crystal, symmetry, case, method, remark, tensile surface stress averaged over directions [N/m]
LaFeRhGe2, I-4m2, "(001) surface, ending in half a plane of La over Ge", r2SCAN meta-GGA, -, 0.1
C₃Cr₂Hf₂, "C2/m, monoclinic", "(3 1 -1) surface plane, top layer Cr, then Hf₂C₃", r2SCAN meta-GGA, -, 2.2
ErRh₂Si₂, "I4/mmm, tetragonal", "(1 0 3) surface plane, top layer Rh, then Si", r2SCAN meta-GGA, -, 0.2
La2MgCu2, P4/mbm, "(201) surface, ending in Cu over La", r2SCAN meta-GGA, -, 0.7
HoRbSe₂, "R-3m, rhombohedral", "(10-14) surface plane, top layer Se, then RbHo", r2SCAN+rVV10, 4f levels left out, 0.5
AlCuHg₂Te₄, "Pmn2₁, orthorhombic", "(0 1 0) surface plane, top layer Hg₂Te₂, then CuAlTe₂", r2SCAN+rVV10, -, 0.2
NiPd₃, "P4/mmm, tetragonal", "(1 0 0) surface plane, top layer a half-occupied layer of NiPd, then 2 Pd", r2SCAN meta-GGA, -, 1.5
Heusler GaNi₂Zr, "Fm-3m, cubic", "(1 0 0) surface plane, top layer a half-occupied layer of Ni, then ZrGa", r2SCAN meta-GGA, -, 3.3
hafnium diphosphide, "Pnma, orthorhombic", "(1 0 0) surface plane, top layer P, then P and Hf", r2SCAN meta-GGA, -, 0.8
Ca₅Pd₂, "C2/c, monoclinic", "(1 0 0) surface plane, top layer Ca, then Pd", r2SCAN meta-GGA, -, 0.7
NiPV, "Pnma, orthorhombic", "(1 0 0) surface plane, top layer V, then Ni", r2SCAN meta-GGA, -, -0.7
SrNi2(AsO4)2, R-3, "(0001) surface, ending in half a plane of Sr over O", r2SCAN+U, -, -0.2